{"formula": "Fe in bcc Mo at the Σ = 3 symmetric tilt boundary, GB plane (112), rotation axis [1-10]", "case": "1 solute atom per 0.73 nm²", "xc": "PBEsol", "remark": "the same calculation in r2SCAN missed its lab check", "segregation energy at the most stable site, relative to a substitutional site in bulk Mo (negative = favorable segregation) [eV]": -0.21}